Calculated properties

A Ga atom (neighbours O at 1.89, 1.91 and 1.91 Å; nearest metal Zn at 2.97 Å; 2.06 Å from the defect) with the most spin in its sphere at an O vacancy holding one H (charge 0; as H on metal; the missing O was bonded to 3 Ga; nearest metals Ga at 2.0 Å, Ga at 2.0 Å, Ga at 2.1 Å, Ga at 3.2 Å and Ga at 3.4 Å) in amorphous oxide of Ga and Zn in the atomic ratio 5:1 was studied in r²SCAN (remark: not checked against measurements; a learned potential made the glass; it may ionize in a larger cell; this method's Ga and In couplings were 30 to 70% too small in two measured radicals; the isotropic part lacks core polarization; this form is never the stable one in HSE06), where its isotropic hyperfine parameter for ⁶⁹Ga equals 4152 MHz, its smallest-magnitude principal value of the ⁶⁹Ga hyperfine tensor equals 4091 MHz, its intermediate-magnitude principal component of the gallium-69 hyperfine interaction equals 4092 MHz and its largest-magnitude principal value of the ⁶⁹Ga hyperfine tensor equals 4274 MHz.
A Ga atom (neighbours O at 1.84, 1.85, 1.89 and 2.02 Å; nearest metal Zn at 2.78 Å; 2.25 Å from the defect) at an O vacancy with one H 4.1 Å away (charge 0; as H on metal; the missing O was bonded to 1 In and 2 Ga; the metals nearest to the vacant site are In at 1.7 Å, Ga at 2.3 Å, Zn at 2.3 Å, Zn at 3.8 Å and Ga at 3.8 Å) in low-density non-crystalline InGaZnO4 (mass density 4.75 g/cm³) was studied in LAK on r2SCAN geometries (remark: not checked against measurements; a learned potential made the glass; the isotropic part lacks core polarization; this form is never the stable one in HSE06), where its isotropic hyperfine parameter for ⁶⁹Ga equals 13.9 MHz, its smallest-magnitude principal value of the ⁶⁹Ga hyperfine tensor equals -1.2 MHz, its intermediate-magnitude principal component of the gallium-69 hyperfine interaction equals -3.8 MHz and its largest-magnitude principal value of the ⁶⁹Ga hyperfine tensor equals 46.7 MHz.
A Ga atom (neighbours O at 1.82, 1.84, 1.86 and 1.86 Å; nearest metal Ga at 2.97 Å; 4.01 Å from the defect) at an O vacancy holding one H (charge 0; as H on metal; the missing O was bonded to 3 Ga; nearest metals Ga at 1.9 Å, Ga at 2.1 Å, Ga at 2.1 Å, Ga at 3.1 Å and Ga at 3.6 Å) in glassy Ga2O3 was studied in HSE06 on r2SCAN geometries (remark: not checked against measurements; a learned potential made the glass; this method's Ga and In couplings were 30 to 70% too small in two measured radicals; the isotropic part lacks core polarization; this form is never the stable one in HSE06), where its isotropic hyperfine parameter for ⁶⁹Ga equals 155 MHz, its smallest-magnitude principal value of the ⁶⁹Ga hyperfine tensor equals 150 MHz, its intermediate-magnitude principal component of the gallium-69 hyperfine interaction equals 151 MHz and its largest-magnitude principal value of the ⁶⁹Ga hyperfine tensor equals 165 MHz.